Calculated properties

Ag₂SnTe₂S [Cmc2₁] by r²SCAN+rVV10 → a-axis hole effective mass 0.87 mₑ, hole effective mass along c 1.1 mₑ, effective mass of holes in the b direction 1.4 mₑ